First-principles data

## Zr3Nb2O10 (zirconium niobium oxide) [No. 12], -2.4% [100] uniaxial strain, lateral dimensions fixed
DFT (PBEsol) results
strain-induced change in total energy: 6.936 meV atom⁻¹
longitudinal stress in uniaxial tension (+) or compression (−): -8.983 GPa

## α-quartz silicon dioxide [No. 154], -0.8% equibiaxial strain in (0001)
DFT-LDA results
strain-induced change in total energy: 0.576 meV atom⁻¹
half-trace of the in-plane stress tensor (compression negative): -0.713 GPa

## SnSi7Ge8 [Pm], -1% biaxial strain in the (100) plane
DFT (PBEsol) results
strain-induced change in total energy: 2.327 meV atom⁻¹
half-trace of the in-plane stress tensor (compression negative): -1.628 GPa

## Fe2Co3Cu3 intermetallic [No. 99], +2.4% equibiaxial strain in (001)
SevenNet-0 (machine-learned potential) results
strain-induced change in total energy: 4.531 meV atom⁻¹
half-trace of the in-plane stress tensor (compression negative): 2.460 GPa

## hafnium zirconate (HfZrO4) [No. 115], +2.4% equibiaxial strain in (001)
DFT (PBEsol) results
strain-induced change in total energy: 21.60 meV atom⁻¹
half-trace of the in-plane stress tensor (compression negative): 13.13 GPa

## wurtzite indium(III) antimonide, +2% equibiaxial strain in (0001)
r2SCAN meta-GGA results
strain-induced change in total energy: 7.938 meV atom⁻¹
half-trace of the in-plane stress tensor (compression negative): 1.732 GPa

## Cr3FeO6 (chromium iron oxide) [No. 146], -1% equibiaxial strain in (0001)
MACE-MPA-0 (machine-learned potential) results
strain-induced change in total energy: 1.366 meV atom⁻¹
half-trace of the in-plane stress tensor (compression negative): -2.313 GPa

## HgBa2CuO4 (mercury barium copper oxide) [No. 123], +3% biaxial strain in (001), no Poisson relaxation
MACE-MPA-0 (machine-learned potential) results
strain-induced change in total energy: 16.50 meV atom⁻¹
half-trace of the in-plane stress tensor (compression negative): 4.304 GPa